Calculated properties

formula & symmetry & method & result \\
\hline
Sr2Mg(BO3)2 & C2/m & r2SCAN meta-GGA & B 2p PDOS per atom integrated over occupied states 1.0; normalized first moment of the occupied B 2p projected density of states about the VBM -4.26 eV; O 2p PDOS per atom integrated over occupied states 5.2; normalized first moment of the occupied O 2p projected density of states about the VBM -2.52 eV \\
Ca2ZrSnO6 & R3 & r2SCAN meta-GGA & Zr 4d PDOS per atom integrated over occupied states 1.8; normalized first moment of the occupied Zr 4d projected density of states about the VBM -2.49 eV; Sn 5s PDOS per atom integrated over occupied states 0.6; normalized first moment of the occupied Sn 5s projected density of states about the VBM -5.77 eV; Sn 5p PDOS per atom integrated over occupied states 0.9; normalized first moment of the occupied Sn 5p projected density of states about the VBM -3.32 eV \\
Ca4YO(BO3)3 & Cm & r2SCAN meta-GGA & Y 4d PDOS per atom integrated over occupied states 1.2; normalized first moment of the occupied Y 4d projected density of states about the VBM -2.27 eV; B 2p PDOS per atom integrated over occupied states 1.1; normalized first moment of the occupied B 2p projected density of states about the VBM -4.13 eV; O 2p PDOS per atom integrated over occupied states 5.1; normalized first moment of the occupied O 2p projected density of states about the VBM -2.28 eV \\
CsTmMnTe$_{3}$ & Cmcm & r²SCAN+rVV10 & Cs 5p PDOS per atom integrated over occupied states 6.0; normalized first moment of the occupied Cs 5p projected density of states about the VBM -8.39 eV; Tm 5d PDOS per atom integrated over occupied states 1.9; Mn 3d PDOS per atom integrated over occupied states 5.4; normalized first moment of the occupied Mn 3d projected density of states about the VBM -2.86 eV; Te 5s PDOS per atom integrated over occupied states 1.8 \\